Sr2SH2 (space group I4/mmm) | MS2 | formation energy: -1.25 eV per atom
ZrPd2Au (space group I4/mmm), pressurized to 10 GPa | DFT-PBEsol | lowest optical phonon at the zone centre (negative if imaginary): 138.3 cm⁻¹